PBE+D3(BJ) predicts that NbPtS2Se2 (space group P2/m) has an average nearest-neighbor distance at the 6-coordinate Nb site of 2.516 Å. PBE predicts that Ti3NbO8 (space group P2/m) has an average nearest-neighbor distance at the 6-coordinate Nb site of 2.027 Å.